DFT results

Na<sub>13</sub>Ni<sub>7</sub>O<sub>20</sub> in P-1; r2SCAN+U; energy of formation -1.27 eV per atom
Ca2Cu2ZnGe3 in Amm2; r2SCAN meta-GGA; energy of formation -0.46 eV per atom
ZnBe<sub>2</sub>CrN<sub>4</sub> in Pc; r2SCAN meta-GGA; energy of formation -0.63 eV per atom
Na<sub>2</sub>TeO<sub>4</sub> in Pbcn; r2SCAN meta-GGA; energy of formation -1.55 eV per atom [observed: Na2TeO4 (phase not stated): formation enthalpy -313 kcal/mol, or -1.94 eV/atom (298 K)]